Task: estimate the r²SCAN+rVV10 result for aluminum- and gallium-doped Pca2_1 Hf0.5Zr0.5O2 with the two dopants on 6.25% and 6.25% of the cation sites respectively and 3.12% of the O sites vacant for charge compensation (fully relaxed, one Hf14Zr14Al2Ga2O62 special quasirandom structure (SQS), single-domain, x_1 along the long axis and x_3 along P, with P referenced to fluorite) (remark: not checked against measurements; the polar phase is strongly distorted).
Answer: C11 312 GPa, C22 366 GPa, C33 368 GPa, C23 128 GPa, C13 92 GPa and C12 123 GPa

Q: What does HSE give for oxygen vacancy near the a-HfO2/a-SiO2 interface (2.7 Å from interface 1 on the amorphous HfO2 side, bonded to 3 Hf atoms, EF at the valence-band top of amorphous HfO2, relative to molecular O2) (remark: one site in one model; includes a wider rearrangement of the stack; not converged with the cell's size; a lower structure may be missing; not checked against measurements)?
A: The formation energy of the defect with charge q = +2 is -1.91 eV.

Q: What does HSE06 (relaxed in HSE06) give for interstitial oxygen in amorphous indium gallium zinc oxide (In:Ga:Zn = 1:4:1) (at a site where it rests at charge 0 as a peroxide ion, with O bonded to Ga at 2.03 Å, Ga at 2.10 Å, and O bonded to Zn at 2.03 Å, In at 2.17 Å, In at 2.25 Å, Fermi level at the conduction band minimum, against ½O2) (remark: a learned potential made the glass; not checked against measurements, and a related check on crystals missed; one site in one model)?
A: The formation energy at charge -1 is -0.24 eV and the formation energy at charge -2 is -2.11 eV.

Q: What does PBE0-D3(BJ)/SMD//B3LYP-D4 give for H3O⁺-mediated V–O bond hydrolysis in VO(OH)2–OVO(OH)2 (V2O5 cluster model) in aqueous solution (hydrolysis reaction, 3 additional explicit waters, etchant concentration 1 mol/L) (remark: this method missed its lab check; probably too high, as the hydronium must stay beside the bond; the metal has fewer neighbors than in many solids, so may react far more easily than its film; the metal may hold too few waters; ωB97M-V's barriers on metals are below measured ones; forms with a further bridge, which can be much lower, were left out)?
A: The activation free energy at 25 °C (largest rise from the reactants or any earlier minimum) is 72.2 kJ mol⁻¹ and the log10 of the pseudo-first-order Eyring rate constant per bond in s⁻¹ at 25 °C and 1 mol/L etchant is 0.1.

Task: estimate the harmonic transition-state theory on r²SCAN+rVV10//rev-vdW-DF2 result for the reaction Rh(acac)(cod)* → Rh(cyclo[CH2CH2CHCHCH2CHCHCH])(acac)* + H* on Rh(111) precovered with 1.3 acac per nm² (1.57 nm² cell, acac: acetylacetonate, cod: 1,5-cyclooctadiene) (remark: the same calculation in rev-vdW-DF2 missed its lab check on clean surfaces' barriers; the slab's lower magnetic state isn't used; may be too fast, as any rise to the separated fragments isn't counted).
Answer: log10 kf(200 °C) in s⁻¹ 6.4, log10 kf(300 °C) in s⁻¹ 7.5 and log10 kf(400 °C) in s⁻¹ 8.3

Q: What does r²SCAN give for an In atom (bonded to 5 O; 3.83 Å from the defect) at an O vacancy (charge +2; the missing O was bonded to 3 In and 1 Ga; nearest metals Ga at 2.1 Å, In at 2.3 Å, In at 2.4 Å, In at 2.8 Å and Zn at 2.9 Å) in amorphous In-Ga-Zn oxide (In:Ga:Zn = 3:2:1) (remark: such values missed their lab check, which had only other elements; a learned potential made the glass; includes a lasting rearrangement of the glass)?
A: The quadrupole coupling constant C_Q of ¹¹⁵In is -197 MHz and the electric field gradient asymmetry parameter is 0.80.

Q: What does PBE0-D3(BJ)/SMD//B3LYP-D4 give for the aqueous GaCl2(H2O)-PH2 + HF reaction (Ga–P cleavage, GaP cluster model) (microsolvated by 3 extra waters, 1 mol/L etchant, metal binds the entering ligand first) (remark: this method missed its lab check; the metal has fewer neighbors than in many solids, so may react far more easily than its film; the metal may hold too few waters; ωB97M-V's barriers on metals are below measured ones)?
A: The activation free energy at 25 °C (largest rise from the reactants or any earlier minimum) is 33.9 kJ mol⁻¹ and the log10 of the pseudo-first-order Eyring rate constant per bond in s⁻¹ at 25 °C and 1 mol/L etchant is 6.9.

Task: estimate the GGA-PBEsol result for the band of the N-H stretch of hydrogen-bonded NH bonded to two Si (2 modes per cell) at the reacting site after the step N-H* + SiMe2(NMe2)2 → N-SiMe2(NMe2)* + HNMe2 on β-Si3N4(0001) with 6.0 NH2/nm² and 6.0 NH/nm² (simulation cell of 1.5 nm²) (remark: such values missed their lab check in r2SCAN+rVV10; the product may have lower forms).
Answer: intensity-weighted mean harmonic frequency 3123 1/cm

Task: estimate the ωB97M-V//ωB97X-D3(BJ) result for the reaction P(O)H2(g) + e⁻ → PH2⁻(g) + O(g) (remark: not checked against measurements).
Answer: Eth (thermochemical, 0 K) 3.39 eV

Q: What does rev-vdW-DF2//r²SCAN+rVV10 give for the reaction [C4H7O2]* + Ru(tmm)(CO)3 → [C4H7O2]Ru(tmm)(CO)2* + CO (Ru(tmm)(CO)3 = tricarbonyl(trimethylenemethane)ruthenium) at a full inhibitor layer of butanoic acid (bound by nPrCOOH + OH* → C4H7O2* + H2O; 0.7 per nm²) on methyl-terminated amorphous SiO2 with residual OH (2.8 Si-CH3 and 1.4 OH per nm²), a model of SiOCH (supercell area of 1.45 nm²) (remark: not checked against measurements; an unconfirmed saddle; one patch of a glass that a learned potential made; the slab may have a lower form)?
A: The ETS − E(separated reactants) is 1.40 eV and the ΔE‡ (from the adsorbed state) is 1.88 eV.

Task: estimate the B2GP-PLYP-D3(BJ)//ωB97X-D3(BJ) result for gaseous Zn(NHMe) (name: (methylamido)zinc) (remark: not checked against measurements; a ground state's spin is unsure; the ion is at best metastable).
Answer: adiabatic ionization energy 7.63 eV

Q: What does optB88-vdW//r²SCAN+rVV10 give for the reaction O-H* + Hf(OtBu)4 → O-Hf(OtBu)3* + tBuOH (Hf(OtBu)4 = tetrakis(tert-butoxo)hafnium) on amorphous Al2O3 with 7.2 OH/nm² (supercell area of 2.22 nm²) (remark: r2SCAN+rVV10 missed its lab check on barriers; an approximate top, which may be no true saddle; includes a surface proton's move; one patch of a glass that a learned potential made; other bonds change too; the slab has a lower form)?
A: The ΔE‡ (from the adsorbed state) is 0.22 eV.

Q: What does LAK on r²SCAN geometries give for an O atom (bonded to 2 Ga and 2 Zn at 1.87 to 2.08 Å) in amorphous mixed oxide of indium, gallium and zinc in the atomic proportions 1:1:4 (melt-quench model no. 4, without defects) (remark: such values missed their lab check; a learned potential made the glass)?
A: The ¹⁷O quadrupole coupling constant (C_Q) is -2.47 MHz.

Task: estimate the r²SCAN ΔSCF on HSE06 geometries result for a Si atom (bonded to 4 Si at 2.35 to 2.36 Å; 8.7 Å into the Si from the interface) in a stack of nitrided SiO2 on (001) silicon (remark: atoms' shifts narrowly missed their lab check; one small model of the interface; the frozen core made Si's shifts 12% too large in test molecules).
Answer: Si 2p chemical shift from the average binding energy in the bulk-like region of the elemental Si 0.00 eV

Q: What does rev-vdW-DF2 give for NO adlayer on the Al/Co-terminated CoAl(110) surface (A = 0.91 nm²) (remark: not checked against measurements; lies above a mixture of thinner and denser layers in rev-vdW-DF2)?
A: The average E_ads at 11.0 adsorbates/nm², negative for exothermic adsorption is -2.13 eV and the average E_ads at 16.5 adsorbates/nm², negative for exothermic adsorption is -1.57 eV.

Q: What does rev-vdW-DF2 give for *ScHBr2 → *ScBr2 + *H on the Al/Sc-terminated Al3Sc(111) facet (remark: this method puts whole depositions too far uphill)?
A: The energy of reaction with all species adsorbed separately is -0.09 eV.

Task: estimate the rev-vdW-DF2 result for the bond scission of adsorbed BH2Cl that gives BH2* and Cl* on cobalt (0001) (remark: this method missed its lab check).
Answer: activation energy from the adsorbed reactant 0.24 eV and transition-state energy referenced to the vapor-phase reactant -1.78 eV

Q: What does rev-vdW-DF2 give for the δ-Ni2Si(100) slab in which one Si atom 3.1 Å below the Ni-terminated surface is replaced by Cu (crystal axes b, a, c in order of increasing length) (remark: this method missed its lab check on pure metals; the clean slab may be magnetic)?
A: The Cu-for-Si substitution energy vs. solid copper and silicon is 1.88 eV.

Q: What does ωB97M-V//r²SCAN+rVV10 give for the reaction O-H* + Hf(NMe2)4 → O-Hf(NMe2)3* + HNMe2 (Hf(NMe2)4 = tetrakis(dimethylamido)hafnium) on amorphous HfO2 with 6.7 OH/nm² (supercell area of 1.19 nm²) (remark: r2SCAN+rVV10 missed its lab check on barriers; a lower path may exist; includes a rearrangement of the surface; one patch of a glass that a learned potential made)?
A: The ΔE‡ (from the adsorbed state) is 0.07 eV.

Q: What does a collision-limit estimate on ωB97M-V//PBE0-D3(BJ) give for the gas-phase reaction WCl5(OMe) → WCl5 + OMe (remark: not checked against measurements; unsure, as CCSD(T) disagrees; spin-orbit coupling is treated only roughly)?
A: The log10 of an upper bound on the high-pressure rate constant in s⁻¹ at 200 °C is -8.1, the log10 of an upper bound on the high-pressure rate constant in s⁻¹ at 300 °C is -3.4 and the log10 of an upper bound on the high-pressure rate constant in s⁻¹ at 400 °C is -0.2.

Task: estimate the r²SCAN+rVV10 result for Hf in place of Al at the 180° domain wall on (10-10) in wurtzite AlN (the zigzag inversion boundary IDB*, at +4% biaxial strain across the polar axis, charge +1, one defect per 94 Å² of wall, wall moving held flat) (remark: not checked against measurements).
Answer: activation energy for motion of an equal area of pristine domain wall 2.007 eV

Q: What does ωB97M-V//r²SCAN+rVV10 give for AlHMe2 adsorbed on Si(100)-(2×1), with one H on each dimer atom (adsorbed as the whole molecule, 0.85 per square nanometre) (remark: not checked against measurements; counts from the monomer, though the vapour can be largely dimers; at best metastable, as a reacted form is lower in r2SCAN+rVV10)?
A: The adsorption energy (negative if bound) is -0.80 eV.

Task: estimate the rev-vdW-DF2 result for SiHOC(CH3)(CHC(CH3)(O)) on Mo(111).
Answer: d_min(C–Mo), adsorbate C to surface Mo 2.29 angstrom, d_min(O–Mo), adsorbate O to surface Mo 2.14 angstrom, d_min(Si–Mo), adsorbate Si to surface Mo 2.54 angstrom, d_min(H–Mo), adsorbate H to surface Mo 1.90 angstrom, longest C–C bond in the adsorbed species 1.51 angstrom and longest C-O bond length in the adsorbate 1.41 angstrom

Task: estimate the r²SCAN result for an interstitial fluorine atom in tetragonal Ru2Al3 (I4/mmm).
Answer: ΔV_rel, 245-site supercell 12.7 Å³ and d_min(defect–Al) 1.71 angstrom

Task: estimate the r²SCAN result for substitutional copper on the yttrium site in C-type yttria (most favourable atomic arrangement for each defect charge) (remark: not checked against measurements).
Answer: relaxation volume in charge state -1 with the Fermi level at the valence band maximum -3.0 Å³ and V_rel (q = -1, EF = CBM) -7.4 Å³

Task: estimate the r²SCAN+rVV10//rev-vdW-DF2 result for the surface reaction AlI2* + NiCl2* ⟶ AlClI2* + NiCl* on the Al/Ni-terminated NiAl(110) slab (remark: the same calculation in rev-vdW-DF2 missed its lab check; further bonds break past the saddle).
Answer: Ea relative to separately adsorbed reactants 0.49 eV

Task: estimate the B3LYP-D4/C-PCM result for the second intermediate in the aqueous cleavage of the Ge-Si bond of Ge(OH)3-SiH3 (a cluster model of SiGe) by F⁻ (3 further explicit waters, etchant at 1 mol/L, associative path; at this point: with the bond broken and a new group on the center).
Answer: Ge-Si bond distance (bond to the leaving group) 4.224 angstrom, germanium–fluorine distance in the new bond 1.763 angstrom and angle between the newly formed bond and the leaving-group bond 151 deg

Q: What does scalar-relativistic LDA give for a free pair of neutral magnesium and iridium atoms (lowest-lying state found, classical elastic scattering, repulsive part of the interaction, vs. relative kinetic energy) (remark: not checked against measurements)?
A: The momentum transfer cross-section σmt at a collision energy of 100 eV is 3.70 Å², the momentum transfer cross-section σmt at a collision energy of 300 eV is 2.28 Å², the momentum transfer cross-section σmt at a collision energy of 1000 eV is 1.19 Å² and the momentum transfer cross-section σmt at a collision energy of 3000 eV is 0.598 Å².

Task: estimate the r²SCAN-D4//ωB97X-D3(BJ) result for the gas-phase dissociative ionization e⁻ + NMe2 → MeN=CH2⁺ + H + 2 e⁻ (parent molecule: dimethylaminyl radical) (remark: not checked against measurements).
Answer: Eth (thermochemical, 0 K) 10.38 eV

Task: estimate the r²SCAN result for substitutional tin on the indium site next to an oxygen monovacancy in monoclinic InGaZnO4 (IGZO) (P2/m) (ordered cations, In site: 6 O, ⟨d⟩ = 2.19 Å, O site: 1 Ga + 3 In, ⟨d⟩ = 2.15 Å, M = 0 μB (q = +3) and 1 μB (q = +2), metastable state for q = +2) (remark: one charge is never the lowest (negative U); the pair isn't bound at some charges; such energies were too low in their lab check).
Answer: vertical defect-to-conduction-band transition energy, initial charge +2 1.31 eV and vertical PL energy, valence band hole captured by the defect at q = +2 0.48 eV

Task: estimate the harmonic transition-state theory on rev-vdW-DF2 result for the reaction Hf(N(CH3)2)2(NH)* → Hf(N(CH3)2)(NH)* + N(CH3)2* on Hf/N-terminated HfN(100) (remark: this method missed its lab check on barriers; the program warned about an electronic state).
Answer: log10 kf(200 °C) in s⁻¹ -1.6, log10 kf(300 °C) in s⁻¹ 1.0, log10 kf(400 °C) in s⁻¹ 2.8 and common logarithm of the rate constant of the back reaction in s⁻¹ per site, at 300 °C and unit coverages 3.2

Q: What does r²SCAN give for an O atom (bonded to 1 In and 2 Ga; 3.71 Å from the defect) at an O vacancy holding one H (charge -1; as H on metal; the missing O was bonded to 1 In and 2 Ga; nearest metals Ga at 1.9 Å, In at 2.5 Å, Ga at 2.7 Å, In at 3.0 Å and In at 3.6 Å) in amorphous In-Ga-Zn oxide (In:Ga:Zn = 1:2:1) (remark: such values missed their lab check; a learned potential made the glass; metals trap two of the electrons, and in HSE06 such forms are almost never as stable as charge +1; includes a lasting rearrangement of the glass)?
A: The ¹⁷O quadrupole coupling constant (C_Q) is 5.07 MHz and the electric field gradient asymmetry parameter is 0.55.